- surface reaction CH3CH_ads → CH3C_ads + H_ads on single-crystal Ir(211): rev-vdW-DF2 (remark: not checked against measurements) ΔEr (each adsorbed species calculated separately) -0.57 eV
- dissociation of Al(N(CH3)2)F* into Al(N(CH3)2)* and F* on Al/Co-terminated CoAl(110): rev-vdW-DF2 (remark: this method puts whole depositions too far uphill) ΔEr (each adsorbed species calculated separately) 0.86 eV
- elementary step CH3CO* + * → CH3* + CO* on Rh(111): rev-vdW-DF2 (remark: not checked against measurements) ΔEr (each adsorbed species calculated separately) -0.45 eV
- carbon-depositing step CH2C* → CH2* + C* on mixed hafnium/nitrogen-terminated HfN(100): RPBE//rev-vdW-DF2 (remark: not checked against measurements; the program warned about an electronic state) ΔEr (each adsorbed species calculated separately) 0.71 eV